Computed values

| Crystal | Symmetry | Case | Theory | Remark | Vacancy trapping energy of interstitial helium neglecting zero-point energy (positive when trapping is favorable) [eV] | He–vacancy binding energy (relative to interstitial He, positive for attraction, with r2SCAN ZPE correction) [eV] |
|---|---|---|---|---|---|---|
| NiAl | Pm-3m | He trapped at a vacancy of Ni, He coordinated by 8 Al and 6 Ni | PBEsol on rescaled r2SCAN geometries | not checked against measurements | 2.94 | 2.93 |
| IrSi | Pnma | He trapped at a vacancy of Ir, He coordinated by 6 Si and 4 Ir | PBEsol on rescaled r2SCAN geometries | not checked against measurements | 1.81 | 1.85 |
| CoSi2 | Fm-3m | He trapped at a vacancy of Si, He next to 7 Si and 6 Co | RPBE on rescaled r2SCAN geometries | not checked against measurements; a site further from the vacancy may bind it more | 0.02 | 0.03 |
| RuSi | Pm-3m | He trapped at a vacancy of Si, He next to 8 Ru and 6 Si | r2SCAN+rVV10 on rescaled r2SCAN geometries | not checked against measurements | 4.61 | 4.64 |
| Ti | P6_3/mmc | He trapped at a vacancy, nearest neighbors of He: 3 Ti | r2SCAN+rVV10 on rescaled r2SCAN geometries | not checked against measurements | 1.29 | 1.34 |
| RhSi | Pnma | He trapped at a vacancy of Rh, He coordinated by 6 Si and 4 Rh | RPBE on rescaled r2SCAN geometries | not checked against measurements | 2.15 | 2.18 |